Calculated properties

Compound	Space group	measured	Theory	Calculated bandgap energy [eV]
cubic Th3P4-type Ti₃N₄	-	Ti3N4 (phase not stated): optical gap 0.93 eV	DFT-HSE06	1.0
Be1 La2 O6 Si1	C2, monoclinic	-	DFT-r2SCAN	4.6
chalcopyrite BeSnAs₂	I4̄2d, tetragonal	-	HSE06+D3	1.3
C2 F6 N2 O6 Si1	P3̄m1, trigonal	-	DFT-HSE06	4.7